## H(ads) on bare GaN(10-10), atomic adsorption, coverage 1.01 per nm²
HSE06-D3//r²SCAN+rVV10 results
remark: not checked against measurements
adsorption energy, defined as E(adsorbate/surface) − E(surface) − E(free adsorbate): -2.98 eV
E_ads (vs. ½ H2): -0.72 eV

## substitutional Sb on the P site in freestanding single-layer black phosphorus
HSE06 results
remark: not checked against measurements
formation energy when neutral (from solid Sb and black P): 0.43 eV
formation energy when neutral (with P from the monolayer itself and the rest from the elements): 0.43 eV

## splitting of chemisorbed CH3C(C)CH3 into adsorbed CH3C(C)CH2 and a hydrogen adatom on Si-terminated Mo5Si3(110)
harmonic transition-state theory on r²SCAN+rVV10//rev-vdW-DF2 results
remark: the same calculation in rev-vdW-DF2 missed its lab check on barriers
log10 of the forward rate coefficient in s⁻¹ at 200 °C: 2.3
log10 of the forward rate coefficient in s⁻¹ at 300 °C: 4.3
log10 of the forward rate coefficient in s⁻¹ at 400 °C: 5.6
log10 kb (s⁻¹ per site, unit coverages) at 300 °C: 3.6

## pristine Ru(0001), ordered monolayer of the thiol C4H10S (R-SH → RS* + ½ H2, R = butyl), 4.54 molecules per nm², 2 per cell
r²SCAN+rVV10 on rev-vdW-DF2 geometries results
remark: not checked against measurements
energy of reaction per attached molecule starting from the unfunctionalised substrate and the gas (negative if downhill): -2.60 eV
φ (uncoated substrate): 5.16 eV

## sinoite (disilicon dinitride oxide), point defect Fe_Si, charge -2, spin 2, about C1 symmetry, nucleus: Si with 1 O at 1.64 Å and 3 N at 1.64 to 1.75 Å, 3.04 Å from the atom with the most spin
r²SCAN on HSE06 geometries results
remark: the isotropic part lacks core polarization
isotropic part of the ²⁹Si hyperfine tensor: 2.73 MHz
anisotropic ²⁹Si hyperfine constant b (A∥ = a + 2b): -0.49 MHz

## gaseous B(CH2Ph)Cl2, name: (benzyl)dichloroborane
PBE0-D3(BJ)//ωB97X-D3(BJ) results
remark: not checked against measurements
AEA: 0.40 eV
vertical detachment energy of the anion: 1.38 eV

## gas-phase ion-pair formation e⁻ + c-C4HF7 → c-C4F7⁺ + H⁻ + e⁻, parent molecule: heptafluorocyclobutane
B2GP-PLYP-D3(BJ)//ωB97X-D3(BJ) results
remark: not checked against measurements
reaction threshold energy from thermochemistry at 0 K: 13.81 eV

## perovskite cell of 8 CaTiO3 units with 4 of its titanium atoms replaced by tin, one quasi-random cell, stress-free, space group P1, pseudocubic axes a ≤ b ≤ c
LDA results
remark: not checked against measurements; includes local shifts around the defects
avg. Ti polar shift ∥ a: 0.016 Å
mean Ti polar displacement along the b axis: 0.045 Å
average c-axis polar displacement of titanium atoms: 0.041 Å